Computed values

| crystal | space group | system | experimental value | functional | result |
|---|---|---|---|---|---|
| hexagonal NbTaC2 | #187 | S-on-C substitution (S_C) (next to 3 Nb and 2 Ta), site fraction 1/16 | - | SevenNet-l3i5 (machine-learned potential) | substitution energy -0.14 eV |
| rhombohedral Sb2Se3 | - | nanosheet, 2-layer stack | bulk Sb2Se3 (phase not stated): band gap 1.2 eV (direct, approximate) | PBE+D3(BJ) | theoretical band gap 0.28 eV |